Q: What does r²SCAN give for an In atom (bonded to 5 O; 3.55 Å from the defect) at interstitial H (charge -1; as H on metal; nearest metals Zn at 1.8 Å, In at 1.9 Å, Zn at 2.4 Å, In at 3.3 Å and Zn at 3.4 Å) in In-Ga-Zn oxide (amorphous, 2:1:2 metal atomic ratio) (remark: not checked against measurements; a learned potential made the glass; usually not the lowest form at this charge; without the cell's charged background, about 0.2 eV higher per unit of positive charge; with the core hole its sign may differ)?
A: The In 1s BE shift (initial state only) vs. mean In BE of the defect-free film is 0.15 eV and the In 1s binding energy shift in the initial-state approximation, relative to the same atom without the defect is 0.09 eV.

Q: What does r²SCAN+rVV10//rev-vdW-DF2 give for the step in which adsorbed CH3CH2C(O)CHCHCHC and adsorbed O react to give adsorbed CH3CH2C(O)CHCCHC and adsorbed OH on Ru(0001) (remark: the same calculation in rev-vdW-DF2 missed its lab check)?
A: The activation energy relative to the separately adsorbed reactants is 1.62 eV.

Q: What does r²SCAN with semicore states give for the 24 Ga atoms in amorphous InGaZnO4 (defect-free, quenched sample 3) (remark: such values missed their lab check; a learned potential made the glass)?
A: The mean absolute C_Q(⁷¹Ga) (all sites) is 17.8 MHz, the mean absolute ⁷¹Ga quadrupolar coupling constant C_Q over the 20 sites coordinated by 4 O atoms is 18.0 MHz and the mean absolute ⁷¹Ga quadrupolar coupling constant C_Q over the 4 sites coordinated by 5 O atoms is 16.9 MHz.

Task: estimate the HSE06-D3//r²SCAN+rVV10 result for BH3 at the mono-H-terminated Si(111) surface, one H per topmost Si (non-dissociative adsorption, θ = 0.87 nm⁻²) (remark: not checked against measurements).
Answer: adsorption energy E_ads, with ½ E(B2H6) as the adsorbate reference 0.20 eV